| Formula | Space group | Functional | Formation energy from the elements [eV per atom] |
|---|---|---|---|
| TaNb3W4 | Pmmm | PBEsol | -0.06 |